Computed values

We ran RPBE-D3(0) on r2SCAN+rVV10 geometries on C/1H-MoS2 (one C atom, pristine free-standing monolayer) (remark: barely checked against measurements; a lower state that displaces an atom of the sheet isn't counted) and found that its adsorption energy at the most favorable site (isolated-atom reference, positive if exothermic) is 2.63 eV.
We ran r2SCAN meta-GGA on a Ga atom (bonded to 4 O; 3.99 Å from the defect) at an O vacancy holding two H (charge 0; as two H on metals; the missing O was bonded to 4 Zn; nearest metals Zn at 2.0 Å, Zn at 2.1 Å, Zn at 2.4 Å, Zn at 2.8 Å and Zn at 2.9 Å) in Ga-Zn-O in the amorphous phase (Ga:Zn at. ratio 1:5) (remark: not checked against measurements; a learned potential made the glass; includes a lasting rearrangement of the glass; with the core hole its sign may differ) and found that its Ga 1s binding energy shift in the initial-state approximation, relative to the Ga mean in the pristine film is 0.15 eV and its change in the atom's initial-state Ga 1s binding energy on introducing the defect is 0.11 eV.
When La-doped antipolar orthorhombic Pbca HfO2 with 6.25% La on the cation sites and 1.56% charge-compensating O vacancies on the O sites (on a (001) polar-phase template at -3% epitaxial strain, in its own energetically favored orientation, one Hf30La2O63 quasirandom configuration) is calculated with r2SCAN meta-GGA (remark: not checked against measurements), the relative energy with respect to the ferroelectric Pca2_1 film is -73.9 meV per formula unit.
We ran LAK on r2SCAN geometries on an O atom (bonded to 2 In and 1 Ga; 3.94 Å from the defect) at interstitial H (charge +1; as a hydroxyl; nearest metals Ga at 2.2 Å, Zn at 2.4 Å, Ga at 2.7 Å, In at 2.8 Å and In at 2.9 Å) in amorphous InGaZnO_x (In/Ga/Zn molar ratio 1/4/1) (remark: such values missed their lab check; a learned potential made the glass) and found that its ¹⁷O quadrupolar coupling constant C_Q is 5.42 MHz.
We ran HSE06 on r2SCAN geometries on a hydroxyl's H at interstitial H (charge -1; with two electrons trapped on metals) in amorphous In-Ga oxide (In:Ga = 1:5) (remark: such values missed their lab check, which had only other elements; a learned potential made the glass; some sites may ionize in a larger cell; some sites aren't minima in HSE06; most sites include a lasting rearrangement of the glass; most sites are probably less stable than at charge +1) and found that its mean magnitude of the ²H quadrupolar coupling constant C_Q over 33 sites is 0.249 MHz, its ²H C_Q magnitude (min. of 33 sites) is 0.153 MHz, its maximum magnitude of the ²H quadrupolar coupling constant C_Q over 33 sites is 0.310 MHz, its spread (1 s.d.) in the absolute value of the nuclear quadrupole coupling constant C_Q of ²H among 33 sites is 0.041 MHz, its site-averaged ²H quadrupolar coupling magnitude abs(C_Q) over 11 sites with the host O bonded to 2 Ga is 0.240 MHz and its site-averaged ²H quadrupolar coupling magnitude abs(C_Q) over 4 sites with the host O bonded to 3 Ga is 0.270 MHz.
When a reconstructed, initially clean β-Si3N4(0001) surface with 4.0 adsorbed Cl atoms per nm² (surface unit cell of 1.50 nm²) is calculated with r2SCAN+rVV10 (remark: a rebuilt layer, which a real surface needn't reach), the valence band maximum of the slab's upper half relative to vacuum is -5.98 eV and the conduction band minimum of the slab's upper half relative to vacuum is -4.63 eV.
We ran r2SCAN on HSE06 geometries on the Al_{In}–Al_{In} center in bixbyite indium(III) oxide (Ia-3, No. 206) (charge +1, spin 1/2, on the In site with 6 O at a mean 2.18 Å and the In site with 6 O at a mean 2.19 Å, about C1 symmetry, nucleus: O with 1 Al at 1.88 Å and 2 In at 2.32 to 2.34 Å, with the most spin) (remark: in a test radical the isotropic part was over 25% off the all-electron value) and found that its isotropic ¹⁷O hyperfine constant A_iso is -80.3 MHz and its ¹⁷O dipolar hyperfine coupling T (A∥ = a_iso + 2T) is -101 MHz.
When Ir on Zr's site in monoclinic ZrO2 (P21/c) (net spin 1 μB at charge -4 and 0 μB at charge -5) is calculated with DD-r2SCAN (remark: it has rearranged away from the named sites; one charge is never the lowest (negative U)), the ΔQ (-4/-5) is 3.44 amu^½ Å and the peak atomic displacement for the -4/-5 charge-state pair is 0.16 Å.
We ran HSE06 hybrid DFT on an extra carbon atom in an interstitial position near the SiO2/SiC(11-20) boundary (4H polytype) (1.3 Å into the amorphous SiO2 from interface 2, bonded to 1 C + 1 H + 1 O + 1 Si at charge +2, bonded to 1 O + 2 Si at charge -2) (remark: one site in one model; a metastable level; the defect moves or rebonds away from this site; this method missed its lab check) and found that its (+2/+1) charge transition level above the VBM of 4H-SiC is 1.26 eV, its +2/+1 ionization level below the CBM of 4H-SiC is 1.88 eV, its ε(+2/+1) − E_VBM, a-SiO2 is 3.39 eV, its E_c − E(+2/+1), amorphous SiO2 is 4.08 eV, its (+1/0) charge transition level above the VBM of 4H-SiC is 0.29 eV and its +1/0 ionization level below the CBM of 4H-SiC is 2.85 eV.
We ran RPBE//rev-vdW-DF2 on the surface step Al(CH3)2Cl2* + NiCl* → Al(CH3)Cl2* + Ni(CH3)Cl* on the aluminum-terminated (100) face of NiAl (remark: this method puts whole depositions too far uphill) and found that its reaction energy at infinite separation of the adsorbed species is -0.61 eV.
When the surface reaction Ir(CH2CHCH2)3_ads → Ir(CH2CHCH2)2(CH2CHCH)_ads + H_ads on single-crystal Ir(111) is calculated with harmonic transition-state theory on r2SCAN+rVV10//rev-vdW-DF2 (remark: the same calculation in rev-vdW-DF2 missed its lab check on barriers), the lg(k_fwd/s⁻¹) at 200 °C is 11.3, the lg(k_fwd/s⁻¹) at 300 °C is 11.5, the lg(k_fwd/s⁻¹) at 400 °C is 11.6 and the base-10 logarithm of the per-site reverse rate constant in s⁻¹ at 300 °C and unit coverages is -15.0.
When diffusion of subsurface H toward the Ru(10-11) surface (15.1 H/nm² adlayer (10/cell), weakest-bound atom, 2.15–4.3 Å deep → subsurface ≤ 2.15 Å deep, most stable site of each range, rest on the surface) is calculated with RPBE on rescaled rev-vdW-DF2 geometries (remark: not checked against measurements; not the effective barrier, as the route passes a lower minimum that would trap the atom), the energy of the saddle point relative to the starting site, without zero-point energy is 0.55 eV.
We ran ωB97M-V//ωB97X-D3(BJ) on the gas-phase dissociation IrCp(vtms)(CO) → Ir(vtms)(CO) + Cp (vtms: vinyltrimethylsilane) (remark: not checked against measurements) and found that its ΔE_diss(0 K) is 4.02 eV.
When an adsorbed Ir monomer at a type-B step (triangular microfacet) on Al(111) is calculated with r2SCAN+rVV10 (remark: the adatom is metastable, as it's lower once it enters or rearranges the surface), the adsorption energy difference between the foot of the step and the terrace (step minus terrace, negative if the step is favored) is -1.543 eV.
When a Si dangling bond (backed by two Si and one O) with added O near the interface of HfO2/SiO2 on Si(001) (0.6 Å into the Si from interface 1, the upper (001) face of Si against SiO2) is calculated with HSE06 hybrid DFT (remark: one site in one model; the site was built around H, so may be tight; a lower structure may be missing; the passivant also bonds to other atoms; not checked against measurements), the dissociation energy for release of a free O atom, defect charge q = -1 in both initial and final states is 6.69 eV and the binding energy E_b with respect to a free O atom (E_F at the Si CBM, E_b > 0 if bound) is 6.47 eV.
We ran optB86b-vdW on r2SCAN geometries on Mg impurity in dimolybdenum carbide (Pbcn, No. 60) (chemical potentials bounded by the elemental phases or spontaneous vacancy formation, competing compounds not considered) (remark: the same calculation in r2SCAN missed its lab check) and found that its activation energy for Mo-vacancy-mediated diffusion at equilibrium under Mo-rich conditions, referenced to the most stable site is 5.37 eV and its equilibrium activation energy Q for diffusion via Mo vacancies in the C-rich limit, measured from its lowest-energy site is 5.09 eV.
We ran HSE06-D3(BJ)//r2SCAN+rVV10 with a ωB97M-V cluster correction on the etch step (*Ge)3GeH + NF2(g) → (*Ge)3Ge• + NHF2(g) (NF2• taking H) on H-Ge(111) surface with each top Ge atom singly terminated (1.25 nm² supercell) (remark: not checked against measurements) and found that its E_ads = E(surface + reactant) − E(surface) − E(reactant) is -0.10 eV, its E(separated products) − E(separated reactants) is -0.22 eV, its energy of reaction from infinitely separated reactants to surface-bound products prior to desorption is -0.39 eV and its desorption energy E_des of the volatile product is 0.17 eV.
We ran PBEsol on rescaled r2SCAN geometries on a free-standing 2.94 nm thick (110) film of MoSi2 (I4/mmm) (13 atomic layers, with 5.6 N atoms/nm² adsorbed in an ordered layer on the top face, 300 K, current along [1-10]) (remark: not checked against measurements) and found that its conductance per unit width in the ballistic limit is 6.66 G₀/nm, its specific ballistic conductance G_b/A is 0.176 ×10¹⁵ S/m², its ballistic conductance per unit area normalised by its bulk value is 1.44, its σ/σ_bulk (same constant τ) is 0.903 and its ballistic conductance relative to the clean film along the same crystal direction is 0.720.
When Sb diffusion by exchange with a vacancy in OsAl (Pm-3m, No. 221) (substitutional on the Al site, paired with V_Al) is calculated with RPBE on r2SCAN geometries (remark: not checked against measurements; an upper bound; activation energies built on it missed their lab check), the E_m (3D) is 3.71 eV and the peak energy of the highest impurity–vacancy exchange step, measured from the most strongly bound impurity–vacancy pair is 3.43 eV.
When a pair made of interstitial vanadium and a substitutional Au dopant in diamond cubic silicon (Fd-3m, No. 227) (-1 charge state, S = 3/2, near-C3v symmetry) is calculated with HSE06 hybrid DFT (remark: sensitive to the k-mesh), the net spin magnetization summed over all Au sites is -0.04 electrons, the net spin magnetization summed over all Si sites is 0.57 electrons and the net spin magnetization summed over all V sites is 2.48 electrons.
We ran transition-state theory on HSE06-D3(BJ)//r2SCAN+rVV10 on the reaction Si-H* + InMe3 → Si-InMe2* + CH4 (ligand exchange on a hydrogen-ended surface) on 4H-SiC(0001):H, one H atom per outermost Si (0.98 nm² surface cell) (remark: not checked against measurements; on the hexagonally stacked one of this polytype's two terraces) and found that its log10 of the rate constant (s⁻¹) for reaction from the adsorbed state at 300 °C is -2.6 and its log10 of the rate constant (s⁻¹) for reaction from the adsorbed state at 400 °C is -0.4.
We ran RPBE on an ordered substitutional alloy with Al occupying 1/16 of the Mo sites in molybdenum (Im-3m, No. 229) (charge-neutral Mo15Al cell with Pm-3m symmetry, uniaxial tensile loading along [100], all other stress components relaxed to zero) and found that its true stress at 1% tensile strain is 3.10 GPa, its true stress at 2.5% tensile strain is 7.41 GPa, its true stress at 5% tensile strain is 13.7 GPa, its true stress at 7.5% tensile strain is 18.6 GPa, its true stress at 10% tensile strain is 22.1 GPa and its true stress at 12.5% tensile strain is 23.5 GPa.
When the band of the antisymmetric C-H stretch of CH3 bonded to N (the higher in wavenumber of 2 such; 5 modes per cell) at the reacting site after the step O-SiMe3* + Sn(NMe2)4 → O-Sn(NMe2)3* + SiMe3(NMe2) (earlier: SiMe3(NMe2) binds at O-H and loses NMe2 as HNMe2) on α-cristobalite SiO2(101) slab bearing 4.9 single silanols (≡Si-OH) per square nanometer of surface (1.6 nm² supercell) is calculated with r2SCAN+rVV10 (remark: not checked against measurements; the product may have lower forms), the infrared intensity per cell for polarization perpendicular to the surface is 6.0 km/mol.
We ran r2SCAN meta-GGA on Zr on Sc's site next to a vacancy of O in cubic Sc2O3 (Ia-3) (charge +1, on the Sc site with 6 O at 2.08 to 2.16 Å, atom: O with 1 Zr at 2.09 Å and 3 Sc at 2.12 to 2.18 Å, 2.1 Å from the defect) and found that its QTAIM atomic charge of O in the ground state is -1.37 e and its Bader charge difference Δq of O (defective minus pristine crystal) is 0.01 e.
When AlN(0001) with 75% of the surface Al atoms terminated by OH and 25% by H2O, after adsorption of 4.0 HF/nm² (surface unit cell of 1.00 nm²) is calculated with rev-vdW-DF2//r2SCAN+rVV10 (remark: a rebuilt layer, which a real surface needn't reach; the polar slab has an unscreened field; the starting surface has a lower form), the ΔE_vac vs. the unmodified surface (referenced to the potential deep in the slab) is 0.71 eV.
We ran a mean-field microkinetic model on rev-vdW-DF2 (worse than guessing on published processes) on Pt thermal ALD on Pt(111) with Pt(CH2CHCH2)2 as the precursor and H2O as the co-reactant (doses: 10 Pa for 2 s then 100 Pa for 10 s, with 5 s purges) (remark: this model missed its lab check; the precursor already loosens a ligand as it lands; the model has no sink for the precursor's carbon, so any that stays limits growth; self-limited growth, with solid C favoured; growth that counts as self-limited may still rise with the dose) and found that its net Pt deposition per ALD cycle at 300 °C is 3.4 atoms/nm².
We ran rev-vdW-DF2 on the band of the bend of OH bonded to Ga and In (one mode per cell) at the reacting site after the step O-HfCl3* + H2O → O-HfCl2(OH)* + HCl (earlier: HfCl4 binds at O-H and loses Cl as HCl) on a-InGaZnO4 terminated by OH at an areal density of 6.9 nm⁻² (1.2 nm² supercell) (remark: such values missed their lab check in r2SCAN+rVV10; one small patch, and a learned potential made the glass; other bonds also changed, which the equation doesn't show; the product may have lower forms) and found that its wave number (harmonic) is 943 1/cm.
When an F atom (bonded to Si of the surface; F-surface Si 1.61 Å; one of 2 alike) of reacted ClF3 (split into Cl (on Si) and 3 × F (on Si)) on Si0.5Ge0.5(100), with OH on each dimer's Si and H on its Ge, on alternate sides of the row (coverage 0.82 per nm²) is calculated with r2SCAN ΔSCF on r2SCAN+rVV10 geometries (remark: not checked against measurements; one random arrangement of the alloy; other products may be lower), the F 1s chemical shift referenced to gas-phase ClF3, mean of 3 F bonded to Cl is -3.69 eV, the initial-state contribution to the F 1s core-level shift relative to F bonded to Cl in gaseous ClF3, a mean over 3 such atoms is -2.03 eV and the final-state (screening) contribution to the F 1s binding-energy shift relative to F bonded to Cl in gaseous ClF3, averaged over 3 such atoms is -1.66 eV.
When the Si_{La}–N_{O} center in hexagonal lanthana (charge -1, spin 1/2, on the O site with 4 La at a mean 2.39 Å, about C1 symmetry, nucleus: La with 7 O at 2.32 to 2.79 Å, 3.86 Å from the atom with the most spin) is calculated with DD-PBE0 on HSE06 geometries (remark: this charge is never the stable one; the cell is far too small for this state; the isotropic part lacks core polarization), the ¹³⁹La Fermi contact hyperfine coupling is 22.5 MHz and the ¹³⁹La dipolar hyperfine term A_dip (A∥ = A_iso + 2A_dip) is -0.35 MHz.
When a single Bi adatom on monolayer 1T-SnS2 is calculated with HSE06+D3(BJ)//r2SCAN+rVV10 (remark: the same calculation in r2SCAN+rVV10 missed its lab check on metal adatoms; the program warned about an electronic state; may depend on the cell and k-mesh), the adatom adsorption energy E_ads (gas-phase atom as zero, negative if bound) is -1.098 eV.
We ran DD-r2SCAN on the H_{i}–Hf_{Al} center in rhombohedral LAO (most stable configuration of each charge state) (remark: rough, as the host's stress is far from linear; not checked against measurements) and found that its defect relaxation volume for q = 0 is 20.3 Å^3, its biaxial strain coefficient of the formation energy, (001) plane, tensile strain positive, charge state q = 0 is -442 meV/%, its strain derivative of the defect formation energy for uniaxial stress along [100] (tensile strain positive), charge state 0, minimum over defect orientations is -261 meV/% and its strain sensitivity of the defect formation energy under [100] uniaxial tensile stress, signed maximum over orientations (q = 0) is -14 meV/%.
When interstitial Co (Co_{i}) diffusion in hafnium carbide (Fm-3m, No. 225) is calculated with HSE06 on r2SCAN geometries (remark: not checked against measurements; a hybrid on so coarse a k-mesh is unreliable in a metal), the E_m (3D) is 1.25 eV.